According to harmonic transition-state theory on optB88-vdW//rev-vdW-DF2, the reaction RuCp2* + O* → Ru(Cp)* + cyclo[CH(O)CHCHCHCH]* on Ru(10-15) (remark: the same calculation in rev-vdW-DF2 missed its lab check on barriers; only an estimate, as no saddle converged) has a log10 of the site-normalized forward rate constant in s⁻¹ at unit coverages, 200 °C of -11.0, a log10 of the site-normalized forward rate constant in s⁻¹ at unit coverages, 300 °C of -7.0, a log10 of the site-normalized forward rate constant in s⁻¹ at unit coverages, 400 °C of -4.2 and a log10(k_rev/s⁻¹) at 300 °C, per site at unit coverages of -8.0.